## MgGa5AlN2P5 (space group P1, no. 1), dopants close together
TM results
remark: doubtful: it includes the strain energy of another functional's geometry
pairwise interaction energy ΔE_int (positive = repulsive): 0.064 eV

## Cu4Zn2Sn2SeS7 (space group Cc), far pair
PBEsol+D3(BJ) results
remark: doubtful: it includes the strain energy of another functional's geometry
pairwise interaction energy ΔE_int (positive = repulsive): -0.011 eV

## Mg7Sc7P2Se12 (space group P1, no. 1), pair in the middle configuration
DFT-r2SCAN results
remark: doubtful: the reference from which the result counts may be unsound
pairwise interaction energy ΔE_int (positive = repulsive): 0.015 eV

## Ba4BO7 (space group P1, no. 1), pair in the middle configuration
r2SCAN+D4 results
pairwise interaction energy ΔE_int (positive = repulsive): -0.718 eV